Simulation summary

formula	system	theory	remark	reaction barrier from the adsorbed state [eV]	transition-state energy relative to the separated reactants [eV]
OH-terminated monoclinic HfO<sub>2</sub>(-111) (2.3 terminal and 2.3 bridging OH nm⁻²)	reaction Mo(CO)6 → Mo(CO)5* + CO, 1.31 nm² surface unit cell	optB88-vdW//r2SCAN+rVV10	r2SCAN+rVV10 missed its lab check on barriers	1.26	0.39